Simulation summary

Within r2SCAN, cubic CePt4In [F-43m, No. 216] is found to have a real part of the dielectric constant at a wavelength of 633 nm of 8.5 and an imaginary part of the dielectric function at 633 nm of 25.
Within r2SCAN+rVV10, tetragonal Rb2TeCl2F4 [I4/mmm, No. 139] is found to have an E above hull of 88 meV/atom, a cohesive energy (E_coh) of 3.40 eV per atom, a ρ_calc of 3.15 g/cm³ and an energy of formation including the spin-orbit interaction of -2.248 eV per atom.
monoclinic C7H4Ag2O6S [C2/c, No. 15] was studied in r2SCAN+rVV10, where its c-axis hole effective mass equals 1.8 m_0.
glaserite-type K3LuV2O8 was studied in r2SCAN, where its effective hole mass parallel to the ab plane equals 4.6 m_0 and its c-axis hole effective mass equals 4.2 m_0.
Within r2SCAN+rVV10, orthorhombic YZnInTe3 [Cmcm, No. 63] is found to have a formation enthalpy of -0.92 eV per atom.
monoclinic Tl3Nd2HoS6 [C2/m, No. 12] was studied in r2SCAN+rVV10, where its ⟨V_Bader⟩(Tl) equals 30.0 Å^3, its ⟨V_Bader⟩(Nd) equals 19.0 Å^3, its ⟨V_Bader⟩(Ho) equals 15.4 Å^3 and its ⟨V_Bader⟩(S) equals 29.8 Å^3.
tetragonal BaNi4As3 [P4/mmm, No. 123] was studied in r2SCAN, where its absorption cross section per unit volume of a small sphere in water from 400 to 700 nm equals 27 μm²/μm³ and its absorption cross section per unit volume of a small sphere in water from 700 to 1350 nm equals 6.5 μm²/μm³.
Within r2SCAN, RbB3O5 [P212121] is found to have an electron m* (∥ c) of 0.54 m_0, a conduction-band effective mass along a of 0.57 m_0 and an electron effective mass along the b axis of 0.62 m_0.